First-principles data

[DFT-r2SCAN] CaAg2 [Imma] (remark: not checked against measurements): contribution of open sheets to the total Fermi surface area = 96 %, contribution of closed electron sheets to the total Fermi surface area = 4 %